Computed values

According to r2SCAN+rVV10, an α-In2Se3-type monolayer of Al2SSe2 (Se-Al-S-Al-Se from the bottom) (uniform polarization reversal at fixed lattice, at the transition state) (remark: not checked against measurements) has a shortest Al–S bond length for 6-coordinate Al of 2.22 Å, a maximum Al-S distance for Al with 6 neighbors of 3.41 Å and an Al–Se bond distance, Al coordination number 6 of 2.43 Å. According to r2SCAN+rVV10, an α-In$_{2}$Se$_{3}$-type monolayer of AlInS$_{2}$Se with S-Al-Se-In-S stacking from the bottom (the polar form is the one with its fourfold metal below, uniform polarization reversal at fixed lattice, at the transition state) (remark: not checked against measurements) has a shortest Al–S bond length for 6-coordinate Al of 2.36 Å, a maximum Al-S distance for Al with 6 neighbors of 2.44 Å, a shortest Al–Se bond length for 6-coordinate Al of 2.64 Å, a maximum Al-Se distance for Al with 6 neighbors of 2.87 Å, a shortest In–S bond length for 4-coordinate In of 2.47 Å and a maximum In-S distance for In with 4 neighbors of 2.51 Å.